Calculated properties

compound & space group & theory & result \\
\hline
CoPtRh & C2/m & r2SCAN & Pt-site V$_{zz}$ 5.67 ×10²¹ V/m²; (V$_{xx}$ − V$_{yy}$)/V$_{zz}$ at the Pt site 0.34 \\
AuNi$_5$Zn$_6$ & Cmmm & r2SCAN & Au-site V$_{zz}$ 15.0 ×10²¹ V/m²; (V$_{xx}$ − V$_{yy}$)/V$_{zz}$ at the Au site 0.09; absolute value of the nuclear quadrupole coupling constant of gold 199 MHz; highest pure quadrupole resonance frequency of gold 99.5 MHz \\